Simulation summary

NbSnS₂Se₂ [Pm, monoclinic], 2D sheet, layer count 2 by r2SCAN+rVV10 -> calculated electronic band gap 0.00 eV